crystal	symmetry	functional	remark	result
Na2ZnCuF6	Amm2	SevenNet-0 (machine-learned potential)	-	highest phonon frequency at q = 0 for the cell used in the calculation 415.8 1/cm
intermetallic Mn4Pt2CuAg	C222	SevenNet-l3i5 (machine-learned potential)	not the ground state	highest phonon frequency at q = 0 for the cell used in the calculation 260.9 1/cm; energy of mixing ΔE_mix (reference states: Mn2PtCu and Mn2PtAg, both in space group I-4m2) -14.74 meV atom⁻¹
Mg5ZnGe3O12	P1	r²SCAN	-	highest phonon frequency at q = 0 for the cell used in the calculation 821.9 1/cm; energy of mixing ΔE_mix (reference states: Zn2GeO4 and Mg2GeO4, both in space group R-3) -1.029 meV atom⁻¹
SrCa2V2O8 (strontium calcium vanadium oxide)	C2/m	PET-OMat-S (machine-learned potential)	-	highest phonon frequency at q = 0 for the cell used in the calculation 856.1 1/cm